Computed values

H2 adsorbed on a full inhibitor layer of 2,2,6,6-tetramethyl-3,5-heptanedione (enol) (bound by Hthd → C11H19O2* + ½ H2; 1.3 per nm²) on bare Cu(111) (1.48 nm² cell) was studied in r²SCAN+rVV10, where its shortest H–Cu distance between the molecule and the surface (H in the molecule, Cu in the surface) equals 2.00 Å, its Δd/d_0 of the molecule's most elongated H-H bond upon adsorption equals 4 % and its q_Bader of the adsorbed molecule equals -0.01 e.